DFT results

| compound | space group | functional | remark | result |
|---|---|---|---|---|
| V5AuC2 | Immm, No. 71 | vdW-DF-cx | - | density of states within about 0.2 eV of the Fermi energy 0.699 states/eV per atom |
| Sn3MgS4 | Pm-3m, No. 221 | PET-OMat-S (machine-learned potential) | - | ΔHf -0.6 eV/atom |
| ZnYGaSe2Te2 | C2 | HSE06 | doubtful: it includes the strain energy of another functional's geometry | ΔHf -1.0 eV/atom |
| In2Y2B3N7 | Imm2 | PET-OMat-S (machine-learned potential) | - | softest optical mode frequency at q = 0 (negative if unstable) -384.4 1/cm |